- MgLa2ZrO6 (P21/c), (010) surface, 11.5 Å film: HISS+SOC calculated smallest valence-to-conduction band gap at the same k-point 5.464 eV
- CsCdInP2 (C2/m), (100) surface, 6.8 Å film: sX-LDA calculated smallest valence-to-conduction band gap at the same k-point 1.178 eV
- SrGe₂As₂ (No. 166), 2D slab, 1 monolayer: rev-vdW-DF2 calculated smallest valence-to-conduction band gap at the same k-point 0.624 eV
- Cu₂SiTe₃ (010) surface (No. 43), film thickness 18.7 Å: HSE06 calculated smallest valence-to-conduction band gap at the same k-point 0.954 eV
- Si2GeSn (P2/m), (100) surface, 13.3 Å film, hydrogen-capped: PBEsol (remark: doubtful: the gap is so narrow that the bands may be crossed or inverted) calculated smallest valence-to-conduction band gap at the same k-point 0.098 eV
- Mg2GeO4 (Pbam), (010) surface, 9.0 Å film: HISS calculated smallest valence-to-conduction band gap at the same k-point 6.086 eV; vs experiment: Mg2GeO4 (spinel, Fd-3m): optical gap = 5.1 eV (film, spectroscopic ellipsometry)
- RbSrSb (100) surface (No. 129), film thickness 8.4 Å: rSCAN calculated smallest valence-to-conduction band gap at the same k-point 0.891 eV
- KBaSb (No. 194): HSE06 calculated smallest valence-to-conduction band gap at the same k-point 0.977 eV
- BaSiTe₃ (100) surface (No. 2), film thickness 5.6 Å: HSE06 calculated smallest valence-to-conduction band gap at the same k-point 2.088 eV
- Ca₂ZrSnS₆ (No. 14): PBE0@PBE calculated smallest valence-to-conduction band gap at the same k-point 2.270 eV
- RhPCl₂ (No. 156), 2D slab, number of layers: 3: HSE06+D3 calculated smallest valence-to-conduction band gap at the same k-point 2.066 eV
- Ba₂Zn₂PAsO (010) surface (No. 8), film thickness 4.0 Å: HSE06 calculated smallest valence-to-conduction band gap at the same k-point 1.354 eV
- Sr2GeN2 (Cmce), (110) surface, 9.7 Å film: N12-SX calculated smallest valence-to-conduction band gap at the same k-point 1.092 eV
- gamma′-gallium monoselenide, 2D slab, number of layers: 3: HSE12s calculated smallest valence-to-conduction band gap at the same k-point 2.189 eV; vs experiment: bulk GaSe (phase not stated): smallest direct gap = 2.02 eV (single crystal, 298 K)
- LaLu₂AlO₆ (No. 31): r2SCAN calculated smallest valence-to-conduction band gap at the same k-point 4.186 eV
- MgCdO2 (Pmmn), (100) surface, 9.4 Å film: r2SCAN calculated smallest valence-to-conduction band gap at the same k-point 0.720 eV